- am-HfO2 with a surface F concentration of 6.7 at./nm², B atom (bonded to 3 F, and to O of the surface) of intact adsorbed BF3, adsorbed at a surface density of 0.84 × 10¹⁴ per cm²: HSE06 ΔSCF on r²SCAN+rVV10 geometries (remark: not checked against measurements; one small patch, and a learned potential made the glass; the surface is metastable, as it has a lower form) B 1s binding energy shift relative to B bonded to 3 F in gas-phase BF3 -3.11 eV
- hydroxylated monoclinic ZrO2(001), with 7.5 bridging OH per nm², Zr atom (in C9H17N2Zr; bonded to 2 N and 5 C, and to 3 O of the surface) of the adsorbed product of the step O-H* + ZrCp(NMe2)3 → O-Zr(C5H5)(NMe2)2* + HNMe2, coverage 0.93 per nm²: r²SCAN+rVV10 (remark: the product may have lower forms) Zr-N bond length (min) 2.12 angstrom, length of the longest zirconium–nitrogen bond 2.26 angstrom, Zr-C bond length (min) 2.59 angstrom, length of the longest zirconium–carbon bond 2.63 angstrom, min. Zr-O bond length (to surface) 2.17 angstrom, longest adsorbate–surface Zr–O bond 2.36 angstrom